DFT-LDA predicts that CdMn [Pm3̄m] has a net magnetization of 0.0 μB/atom.

WC gives Ni₃Co₃FeMn [R3̄m] a net magnetization of 1.4 μB/atom.

DFT-LDA predicts that TaTiO₄ [Cmmm] (-1% biaxial strain parallel to (100)) has a net magnetization of 0.0 μB/atom.

PBE+U gives SmLaRh2Ni2 [Imm2] a net magnetization of 1.0 μB/atom.